When rhombohedral ScAl2CON in R-3m, #166 is calculated with DFT (r2SCAN), the vib. free energy (50 K) is 85 meV atom⁻¹, the vib. free energy (100 K) is 84 meV atom⁻¹, the vib. free energy (200 K) is 80 meV atom⁻¹, the vib. free energy (298 K) is 69 meV atom⁻¹, the vib. free energy (600 K) is 6 meV atom⁻¹ and the vib. free energy (1000 K) is -132 meV atom⁻¹.
We ran HSE06 with spin–orbit coupling on hole transport in chalcopyrite LiGaTe2 and found that its maximum S²σ/τ at 300 K for abs(S) ≥ 100 μV/K is 4.9 ×10¹⁰ W/(m K² s).
We ran hybrid DFT (HSE06) on monoclinic Ca2ZrSi4O12 in P2_1/m, #11 and found that its ε∞ is 2.70, its refractive index n is 1.64, its Δn is 0.008, its R (below Eg) is 0.059 and its electronic polarizability is 22.1 Å³ per formula unit. When Ca2ZrSi4O12 (phase not stated) is measured, the refractive index is 1.658 (at 589 nm, greatest principal value).
When mobile electrons in rhombohedral NaInO2 in R-3m, #166 is calculated with HSE06 with spin–orbit coupling, the Seebeck coefficient α for a doping density of 1e+18/cm³ at 300 K is -342 μV K⁻¹, the Seebeck coefficient α for a doping density of 1e+19/cm³ at 300 K is -158 μV K⁻¹ and the Seebeck coefficient α for a doping density of 1e+20/cm³ at 300 K is -44 μV K⁻¹.
When BaSrVS4 in P21/m is calculated with r2SCAN+rVV10, the rms atomic displacement of barium per Cartesian direction at 0 K is 0.042 Å, the rms atomic displacement of strontium per Cartesian direction at 0 K is 0.049 Å, the rms atomic displacement of vanadium per Cartesian direction at 0 K is 0.045 Å and the rms atomic displacement of sulfur per Cartesian direction at 0 K is 0.060 Å.
We ran DFT (r2SCAN) on tetragonal AgMg2InTe4 in I-42m, #121 and found that its powder SHG coefficient is 32.1 pm/V, its maximum SHG coefficient d for parallel pump and harmonic polarizations is 43.9 pm/V and its Miller's delta is 0.176 pm/V.
When anti-Ruddlesden-Popper Sr4P2O in I4/mmm, #139 is calculated with r2SCAN with spin–orbit coupling, the undoped electrical conductivity over relaxation time at 900 K is 0.00058 ×10¹⁸ per Ω m s.
We ran DFT (r2SCAN) on Na5AmO6 in C2/m (remark: without LO-TO splitting) and found that its top zone-centre optical mode is 657 1/cm.